Task: estimate the ωB97M-V/SMD//B3LYP-D4 with 12 explicit outer waters result for the [Zr(H2PO4)2(H2O)6]2+ cation in aqueous media (square antiprismatic, singlet, ligand bound by 2 phosphoryl O, protonated at phosphoryl O ×4; ligand, in any protonation state: phosphate).
Answer: sum of IAO charges on the outer-shell water molecules 0.82 e

Q: What does ωB97M-V/SMD//B3LYP-D4 with 12 explicit outer waters give for aqueous [Cu(C3H5O3)(H2O)2] (T-shaped, singlet, ligand bound by 1 carboxyl O, protonated at alcohol O; ligand, in any protonation state: L-lactate)?
A: The sum of IAO charges on the outer-shell water molecules is -0.02 e.